{"formula": "cristobalite-like GeSe2", "sg": "I-42d, tetragonal", "case": "tungsten dopant on a germanium site (WGe)", "xc": "DD-RSH-CAM", "emission FWHM at 300 K for electron capture in charge state +1 [eV]": 0.31}
{"formula": "cubic BAs", "sg": "F-43m", "case": "interstitial N", "xc": "HSE06", "remark": "a lower state may be missing; this method missed its lab check on levels", "emission FWHM at 300 K for hole capture in charge state -1 [eV]": 0.25}
{"formula": "zinc-blende Ge0.5Si0.5", "sg": "F-43m, cubic", "case": "magnesium dopant on a germanium site (MgGe)", "xc": "HSE06", "remark": "a charge may not be stable", "emission FWHM at 300 K for electron capture in charge state 0 [eV]": 0.20}
{"formula": "alpha-Al2O3", "case": "titanium in an interstitial position (Ti_i)", "xc": "DD-RSH-CAM", "remark": "a lower state may be missing; the guest may have taken a host atom's site; this method missed its lab check on levels", "emission FWHM at 300 K for electron capture in charge state +4 [eV]": 0.91}
{"formula": "sinoite (Si2ON2)", "case": "phosphorus dopant on an oxygen site (PO)", "xc": "HSE06", "remark": "not checked against measurements", "emission FWHM at 300 K for electron capture in charge state 0 [eV]": 0.64}
{"formula": "GaAl7N8", "sg": "Cm", "case": "La on Ga's site, an ordered alloy", "xc": "DD-RSH-CAM", "emission FWHM at 300 K for electron capture in charge state +1 [eV]": 0.58}
{"formula": "rutile TiO2", "sg": "P4_2/mnm, tetragonal", "case": "ruthenium in an interstitial position (Ru_i)", "xc": "DD-RSH-CAM", "remark": "a lower state may be missing; this method missed its lab check on levels", "emission FWHM at 300 K for hole capture in charge state +3 [eV]": 0.63}
{"formula": "BN", "sg": "F-43m", "case": "Ni on B's site", "xc": "HSE06", "remark": "this method missed its lab check on levels", "emission FWHM at 300 K for electron capture in charge state 0 [eV]": 0.59}